With PBE, we obtain for Al<sub>2</sub>GaInN<sub>4</sub> (Pm) (biaxially strained by +2.4% in the (010) plane) a calculated bandgap energy of 1.31 eV.

With r2SCAN, we obtain for HfSi<sub>4</sub>Ti<sub>3</sub> (Pm) (under +1.5% shear between [100] and [010]) a calculated bandgap energy of 0.00 eV.

In experiments on unstrained WSe2 (P63/mmc), the static permittivity is 16 (in the basal plane). With LDA, we obtain for 2H-WSe2 (P63/mmc) (-0.5% biaxial strain in the (0001) plane) a static ε<sub>r</sub> of 13.1.

With WC, we obtain for B<sub>2</sub>CoFe (Pmc2<sub>1</sub>) (remark: doubtful: it includes the strain energy of another functional's geometry) a heat of formation of -0.41 eV atom⁻¹.